Calculated properties

Q: What does DFT (r2SCAN) give for Cr3GaN [P21/m]?
A: The mean atoms-in-molecules (AIM) basin volume for Cr is 11.4 Å3, the mean atoms-in-molecules (AIM) basin volume for Ga is 17.2 Å3 and the mean atoms-in-molecules (AIM) basin volume for N is 10.0 Å3.

Task: estimate the r²SCAN+rVV10 result for C16H28Cu4I4N4O2S2 [P-1].
Answer: ∂E_g/∂p 33.1 meV/GPa, calculated ∂E_g/∂(ln V) -0.45 eV, calculated V(∂E_g^dir/∂V) -0.63 eV and hydrostatic bulk modulus 13.5 GPa

Task: estimate the DFT (r2SCAN) result for monoclinic CaAc2HfO6 [P21/c].
Answer: mean atoms-in-molecules (AIM) basin volume for Ca 11.1 Å3, mean atoms-in-molecules (AIM) basin volume for Ac 21.6 Å3, mean atoms-in-molecules (AIM) basin volume for Hf 9.8 Å3 and mean atoms-in-molecules (AIM) basin volume for O 14.6 Å3

Q: What does r²SCAN+U give for NiSc2B4O10 [P21/c]?
A: The electron effective mass m* is 9.70 mₑ.

Q: What does DFT (r2SCAN) give for tetragonal TiAu2 [I4/mmm]?
A: The shortest Ti–Au distance is 2.81 Å.

Task: estimate the DFT (r2SCAN) result for Heusler Pd2TiSn [Fm-3m].
Answer: volume 16.5 Å^3/atom

Task: estimate the hybrid DFT (HSE06) result for ZnMn5S8 [F-43m].
Answer: calculated band gap in one spin channel 2.01 eV

Task: estimate the DFT (r2SCAN) result for orthorhombic AmClF2 [Cmcm].
Answer: magnetisation μ_0M 1.00 T

Task: estimate the r²SCAN+U result for monoclinic Sr2UF8 [C2/m].
Answer: mean atoms-in-molecules (AIM) basin volume for Sr 15.8 Å3, mean atoms-in-molecules (AIM) basin volume for U 15.8 Å3 and mean atoms-in-molecules (AIM) basin volume for F 13.1 Å3

Task: estimate the DFT (r2SCAN) result for tetragonal CrNi2Zn [P4/mmm].
Answer: mean Bader effective charge Q_B of Cr 0.66 e, mean Bader effective charge Q_B of Ni -0.42 e and mean Bader effective charge Q_B of Zn 0.19 e

Task: estimate the DFT (r2SCAN) result for tetragonal Ba2Pd3CuSn4 [P-4m2].
Answer: calculated band-gap energy 0.00 eV

Task: estimate the DFT (r2SCAN) result for PtRhO4 [P2/m].
Answer: per-atom electron population of the occupied Pt(5d) states 7.5, Pt 5d-band center vs. E_F (occupied states) -4.73 eV, per-atom electron population of the occupied Rh(4d) states 7.0, Rh 4d-band center vs. E_F (occupied states) -3.50 eV, per-atom electron population of the occupied O(2p) states 4.8 and O 2p-band center vs. E_F (occupied states) -4.72 eV

Q: What does DFT (r2SCAN) give for tetragonal Mg2Au2Sb [P4/mbm]?
A: The electronic DOS at the Fermi energy is 0.32 per eV per atom.

Q: What does DFT (r2SCAN) give for hexagonal Ti3Ni2Zn3 [P-62m]?
A: The Ti 3d partial density of states at the Fermi level per eV per Ti atom is 1.17, the Ni 3d partial density of states at the Fermi level per eV per Ni atom is 0.32 and the Zn 3d partial density of states at the Fermi level per eV per Zn atom is 0.016.

Task: estimate the r²SCAN+rVV10 shifted to the HSE06 gap result for Sr5Si2P6 [Pbam].
Answer: n_a(589 nm) 3.17, n_b(589 nm) 3.18 and index of refraction for c-polarized light (589 nm) 3.22

Q: What does r²SCAN shifted to the HSE06 gap + spin-orbit coupling give for rhombohedral Ca2BiSbO6 [R-3]?
A: The E_onset (direct absorption, α = 1/μm) is 3.90 eV, the calculated energy difference ΔE (absorption onset minus band gap) is 0.47 eV, the E_onset (direct absorption, α = 10/μm) is 3.90 eV, the direct optical absorption coefficient α at λ = 589 nm is 0.00 per μm and the photovoltaic efficiency limit of a 0.5 μm film from direct optical transitions is 0.1 %.

Task: estimate the DFT (r2SCAN) result for LaCu2AlGe [P4/nmm].
Answer: incompressibility 99 GPa

Q: What does r²SCAN+rVV10 give for monoclinic C12H8O2S [P21]?
A: The m_e* at 3° from the (100) plane normal is 7.4 mₑ, the electron mass parallel to the b-axis is 14 mₑ and the electron m* at 3° relative to the c axis is 36 mₑ.

Task: estimate the DFT (r2SCAN) result for tetragonal SmFe2Ge2 [I4/mmm].
Answer: real dielectric function ε_1(633 nm) -0.33 and ε″(633 nm) 15

Q: What does DFT (r2SCAN) give for ScNi2Al3 [P6/mmm]?
A: The mean atoms-in-molecules (AIM) basin volume for Sc is 11.7 Å3, the mean atoms-in-molecules (AIM) basin volume for Ni is 24.2 Å3 and the mean atoms-in-molecules (AIM) basin volume for Al is 9.5 Å3.

Task: estimate the DFT (r2SCAN) result for PdCuIn4 [I422].
Answer: plasma energy 7.41 eV, rms band velocity at the Fermi level 10.3 ×10⁵ m/s, ρ_0λ product 9.88 ×10⁻¹⁶ Ω m², ω_p,min 7.13 eV, max. plasma freq. 7.55 eV and product of bulk resistivity and mean free path (ρ_0λ) along the optimal axis 9.77 ×10⁻¹⁶ Ω m²

Task: estimate the DFT (r2SCAN) result for Zr6TiNb [I4/mmm].
Answer: G-modulus 21.5 GPa, Young's modulus 59.6 GPa, Poisson's ratio ν 0.39, mass density 6.51 g/cc, hydrostatic bulk modulus 87.7 GPa and A^U 0.87

Task: estimate the DFT (r2SCAN) result for hexagonal SrMg6Au4 [P-6m2].
Answer: E_f -0.58 eV per atom

Task: estimate the DFT (r2SCAN) result for M-diniobium pentoxide [I4/mmm].
Answer: hole effective mass along the c axis 4.4 mₑ

Task: estimate the DFT (r2SCAN) result for tetragonal Ba2Zn3GaGe4 [P-4m2].
Answer: mean Bader effective charge Q_B of Ba 1.25 e, mean Bader effective charge Q_B of Zn 0.09 e, mean Bader effective charge Q_B of Ga 0.11 e and mean Bader effective charge Q_B of Ge -0.71 e

Task: estimate the r²SCAN shifted to the HSE06 gap result for trigonal scandium oxysulphide (Sc2O2S) [P-3m1].
Answer: refractive index in the long-wavelength limit 2.36, electronic contribution to the dielectric constant 5.57, refractive index n (λ = 589 nm) 2.46, Δn (long-wavelength limit) 0.021, birefringence (λ = 589 nm) 0.019 and Abbe number V_d 19

Task: estimate the hybrid DFT (HSE06) result for orthorhombic BiScO4 [Cmmm].
Answer: calculated band-gap energy 1.75 eV

Task: estimate the r²SCAN+rVV10 result for monoclinic Na3Tb2SbTe6 [C2/m].
Answer: electron effective mass m* 1.00 mₑ

Task: estimate the r²SCAN+U result for NiMnIn2O6 [P21/c].
Answer: mean atomic spin moment of nickel including its induced spin density 2 μ_B and mean atomic spin moment of manganese including its induced spin density 3 μ_B

Q: What does DFT (r2SCAN) give for Sc3Co2RuSn3 [P-62m]?
A: The DOS at E_F with SOC is 0.56 per eV per atom.

Task: estimate the DFT (r2SCAN) result for monoclinic K5CmMo4O16 [P2/m].
Answer: hole effective mass along a direction 2° from [101] 16 mₑ and m_h* along b 20 mₑ

Q: What does DFT (r2SCAN) give for CuPtSbSe3 [P212121]?
A: The per-atom electron population of the occupied Sb(5p) states is 2.6, the per-atom electron population of the occupied Se(4p) states is 4.5 and the mean energy of the filled selenium 4p states measured from the valence band edge is -3.64 eV.